An arsenic atom occupying an oxygen lattice site (As(O)) (site 3 of 3) in hexagonal perovskite Ta4Ba5O15 (sublattice concentration 1/15) was studied in optB88-vdW (remark: doubtful), where its net spin magnetic moment per cell equals 0.125 Bohr magnetons and its largest single-site spin moment (m_max) equals 0.069 Bohr magnetons.
Within DFT-PBEsol, a ruthenium atom occupying a copper lattice site (Ru(Cu)) in chalcopyrite copper aluminum telluride (sublattice concentration 1/8) is found to have a net spin magnetic moment per cell of 3.004 Bohr magnetons and a largest single-site spin moment (m_max) of 1.613 Bohr magnetons.
Within EV93, a neutral K vacancy in CsKCdSn (space group Amm2) (32-atom cell) is found to have a net spin magnetic moment per cell of 0.997 Bohr magnetons and a largest single-site spin moment (m_max) of 0.096 Bohr magnetons.
Within DFT-HSE06, Se substituting for Sb in LiMnSb (space group P4/nmm) (1 in 8) (remark: doubtful) is found to have a net spin magnetic moment per cell of 0.000 Bohr magnetons and a largest single-site spin moment (m_max) of 4.358 Bohr magnetons.